Compound & Symmetry & Case & Method & Shortest Cd–N bond length, q = -1 [angstrom] & Distance of the Cd atom from the lattice site, charge -1 [angstrom] & Shortest Cd–N bond length, q = -2 [angstrom] & Distance of the Cd atom from the lattice site, charge -2 [angstrom] & Shortest Cd–N bond length, q = -4 [angstrom] & Distance of the Cd atom from the lattice site, charge -4 [angstrom] \\
\hline
orthorhombic silicon carbodiimide nitride (Si$_{2}$CN$_{4}$) & Aea2, orthorhombic & substitutional Cd on the Si site & DD-RSH-CAM & 2.08 & 0.64 & 2.10 & 0.46 & 2.12 & 0.43 \\